DFT results

- F on O's site in amorphous In-Ga-Zn oxide (In:Ga:Zn = 5:1:6), mean over sites: DD-PBE0 (remark: a learned potential made the glass; not checked against measurements) reaction energy of filling the O vacancy (negative if favourable) (from ½F2, charge 0 when empty and +1 when filled, Fermi level at the conduction band minimum) -3.99 eV